Simulation summary

TASK gives Si on C's site near the interface of nitrided SiO2 on the polar faces of 4H-SiC (0.4 Å into the 4H-SiC from interface 2, the C face, (000-1), of 4H-SiC against nitrided SiO2, at a site bonded to 1 O + 3 Si) (remark: one site in one model; one charge is only metastable; the same calculation in HSE06 missed its lab check) a trap energy E_T − E_V for the +1/0 transition, with E_V of 4H-SiC of -0.03 eV.